Formula, Space group, Functional, Result
Mg5Pt, Cmcm, r²SCAN, unscreened plasma energy of the conduction electrons 5.67 eV; minimum Drude plasma frequency over polarization directions 5.28 eV; lowest plasmon excitation energy 10.51 eV; LSPR quality factor −ε′/ε″ (λ = 633 nm) 1.9; solar-weighted absorptance of an optically thick sample 17 %; T_vis of a 10 nm film 29 %
ScGaSi, C2/m, r²SCAN, unscreened plasma energy of the conduction electrons 3.43 eV; minimum Drude plasma frequency over polarization directions 3.10 eV; lowest plasmon excitation energy 15.50 eV; LSPR quality factor −ε′/ε″ (λ = 633 nm) 0.04; solar-weighted absorptance of an optically thick sample 40 %; T_vis of a 10 nm film 20 %
VZnAl2, P4/mmm, r²SCAN, unscreened plasma energy of the conduction electrons 3.71 eV; lowest plasmon excitation energy 16.43 eV; solar-weighted absorptance of an optically thick sample 47 %; T_vis of a 10 nm film 25 %; average interband ε₂ between 800 and 2500 nm 28
La4Te7, P-42m, r²SCAN+rVV10, unscreened plasma energy of the conduction electrons 3.48 eV; minimum Drude plasma frequency over polarization directions 0.66 eV; lowest plasmon excitation energy 1.36 eV; width of the transparency window above the plasmon 0.10 eV; solar-weighted absorptance of an optically thick sample 63 %; T_vis of a 10 nm film 62 %
Y2Rh3IrSi4, P-4m2, r²SCAN, unscreened plasma energy of the conduction electrons 4.27 eV; minimum Drude plasma frequency over polarization directions 2.85 eV; lowest plasmon excitation energy 19.02 eV; solar-weighted absorptance of an optically thick sample 43 %; T_vis of a 10 nm film 31 %; width of the photon-energy range with hyperbolic dispersion 0.00 eV
Ta2Nb2Tc, I4/mmm, r²SCAN, unscreened plasma energy of the conduction electrons 6.68 eV; minimum Drude plasma frequency over polarization directions 5.29 eV; lowest plasmon excitation energy 14.62 eV; solar-weighted absorptance of an optically thick sample 36 %; T_vis of a 10 nm film 18 %; width of the photon-energy range with hyperbolic dispersion 0.00 eV
Rh3PdAl4, P4/mmm, r²SCAN, unscreened plasma energy of the conduction electrons 4.77 eV; minimum Drude plasma frequency over polarization directions 4.40 eV; lowest plasmon excitation energy 19.82 eV; LSPR quality factor −ε′/ε″ (λ = 633 nm) 0.36; solar-weighted absorptance of an optically thick sample 41 %; T_vis of a 10 nm film 40 %
BaPdN, P4_2/mmc, r²SCAN, unscreened plasma energy of the conduction electrons 3.81 eV; minimum Drude plasma frequency over polarization directions 1.00 eV; lowest plasmon excitation energy 20.39 eV; solar-weighted absorptance of an optically thick sample 58 %; T_vis of a 10 nm film 68 %; width of the photon-energy range with hyperbolic dispersion 0.77 eV
Ba2Mg6Zn, C2/m, r²SCAN, unscreened plasma energy of the conduction electrons 3.47 eV; minimum Drude plasma frequency over polarization directions 3.30 eV; lowest plasmon excitation energy 9.32 eV; LSPR quality factor −ε′/ε″ (λ = 633 nm) 0.86; solar-weighted absorptance of an optically thick sample 29 %; T_vis of a 10 nm film 32 %
CuSc6S5, C2/m, r²SCAN, unscreened plasma energy of the conduction electrons 2.57 eV; minimum Drude plasma frequency over polarization directions 2.32 eV; lowest plasmon excitation energy 12.33 eV; LSPR quality factor −ε′/ε″ (λ = 633 nm) 0.71; solar-weighted absorptance of an optically thick sample 45 %; T_vis of a 10 nm film 50 %
RuIn4, Im-3m, r²SCAN, unscreened plasma energy of the conduction electrons 4.58 eV; lowest plasmon excitation energy 1.27 eV; width of the transparency window above the plasmon 0.00 eV; solar-weighted absorptance of an optically thick sample 47 %; T_vis of a 10 nm film 15 %; average interband ε₂ between 800 and 2500 nm 8.9
Hf3CoB7, Cmcm, r²SCAN, unscreened plasma energy of the conduction electrons 3.31 eV; minimum Drude plasma frequency over polarization directions 3.02 eV; lowest plasmon excitation energy 22.06 eV; solar-weighted absorptance of an optically thick sample 47 %; T_vis of a 10 nm film 26 %; width of the photon-energy range with hyperbolic dispersion 0.00 eV
Eu5Sn2As6, Pbam, r²SCAN+rVV10, unscreened plasma energy of the conduction electrons 1.01 eV; minimum Drude plasma frequency over polarization directions 0.65 eV; lowest plasmon excitation energy 13.81 eV; solar-weighted absorptance of an optically thick sample 64 %; T_vis of a 10 nm film 42 %; width of the photon-energy range with hyperbolic dispersion 0.00 eV
ScVSn, P4/nmm, r²SCAN, unscreened plasma energy of the conduction electrons 2.40 eV; lowest plasmon excitation energy 15.33 eV; solar-weighted absorptance of an optically thick sample 50 %; T_vis of a 10 nm film 30 %; width of the photon-energy range with hyperbolic dispersion 0.00 eV; average interband ε₂ between 800 and 2500 nm 23
Hf3CuSi3, C2/m, r²SCAN, unscreened plasma energy of the conduction electrons 3.10 eV; minimum Drude plasma frequency over polarization directions 2.81 eV; lowest plasmon excitation energy 18.73 eV; solar-weighted absorptance of an optically thick sample 47 %; T_vis of a 10 nm film 24 %; width of the photon-energy range with hyperbolic dispersion 0.00 eV
Sc3CoGa3Si2, P-62m, r²SCAN, unscreened plasma energy of the conduction electrons 2.97 eV; minimum Drude plasma frequency over polarization directions 2.88 eV; lowest plasmon excitation energy 15.61 eV; solar-weighted absorptance of an optically thick sample 49 %; T_vis of a 10 nm film 20 %; width of the photon-energy range with hyperbolic dispersion 0.00 eV
YMgRhSi2, C2/m, r²SCAN, unscreened plasma energy of the conduction electrons 3.02 eV; minimum Drude plasma frequency over polarization directions 1.87 eV; lowest plasmon excitation energy 15.98 eV; solar-weighted absorptance of an optically thick sample 50 %; T_vis of a 10 nm film 25 %; width of the photon-energy range with hyperbolic dispersion 0.00 eV
Zr6AuSb2, P-62m, r²SCAN, unscreened plasma energy of the conduction electrons 2.90 eV; minimum Drude plasma frequency over polarization directions 1.57 eV; lowest plasmon excitation energy 16.26 eV; solar-weighted absorptance of an optically thick sample 45 %; T_vis of a 10 nm film 23 %; width of the photon-energy range with hyperbolic dispersion 0.00 eV
La2Cu2AsO2S, P4mm, r²SCAN, unscreened plasma energy of the conduction electrons 2.52 eV; minimum Drude plasma frequency over polarization directions 0.31 eV; lowest plasmon excitation energy 1.22 eV; width of the transparency window above the plasmon 0.00 eV; solar-weighted absorptance of an optically thick sample 71 %; T_vis of a 10 nm film 77 %
ScPd8Cu2, C2/m, r²SCAN, unscreened plasma energy of the conduction electrons 3.72 eV; minimum Drude plasma frequency over polarization directions 3.13 eV; lowest plasmon excitation energy 8.30 eV; LSPR quality factor −ε′/ε″ (λ = 633 nm) 0.32; solar-weighted absorptance of an optically thick sample 36 %; T_vis of a 10 nm film 21 %
MgRuB, Fddd, r²SCAN, unscreened plasma energy of the conduction electrons 3.06 eV; minimum Drude plasma frequency over polarization directions 2.92 eV; lowest plasmon excitation energy 17.11 eV; solar-weighted absorptance of an optically thick sample 48 %; T_vis of a 10 nm film 24 %; width of the photon-energy range with hyperbolic dispersion 0.00 eV
AcMg4In2, R-3m, r²SCAN, unscreened plasma energy of the conduction electrons 4.10 eV; minimum Drude plasma frequency over polarization directions 3.77 eV; lowest plasmon excitation energy 11.27 eV; LSPR quality factor −ε′/ε″ (λ = 633 nm) 0.06; solar-weighted absorptance of an optically thick sample 38 %; T_vis of a 10 nm film 14 %
HfVSi, P4/nmm, r²SCAN, unscreened plasma energy of the conduction electrons 3.86 eV; minimum Drude plasma frequency over polarization directions 2.84 eV; lowest plasmon excitation energy 18.66 eV; solar-weighted absorptance of an optically thick sample 43 %; T_vis of a 10 nm film 21 %; width of the photon-energy range with hyperbolic dispersion 0.00 eV
LaRhAu2, I4/mmm, r²SCAN, unscreened plasma energy of the conduction electrons 3.70 eV; lowest plasmon excitation energy 11.42 eV; onset of interband transitions 0.31 eV; solar-weighted absorptance of an optically thick sample 48 %; T_vis of a 10 nm film 19 %; width of the photon-energy range with hyperbolic dispersion 0.00 eV